Calculated properties

* RbKAuAs (P2₁/m, #11), -2.25% biaxial strain parallel to (010): r2SCAN energy relative to the unstrained cell 4.631 meV/atom, mean in-plane stress, positive in tension -1.082 GPa
* Mg₂Pb₂SnS₅ (R3m, #160), +2.4% uniaxial deformation along [0001]: PBEsol energy relative to the unstrained cell 2.960 meV/atom, uniaxial stress, positive in tension 1.833 GPa
* SnSiO₄ (I4̄, #82), -3.6% uniaxial deformation along [100]: r2SCAN energy relative to the unstrained cell 3.100 meV/atom, uniaxial stress, positive in tension -1.196 GPa
* HgZnSn₂Sb₄ (I4̄, #82), [110], [001] shear strain component = +4.5%: PBEsol energy relative to the unstrained cell 5.284 meV/atom, shear stress 1.173 GPa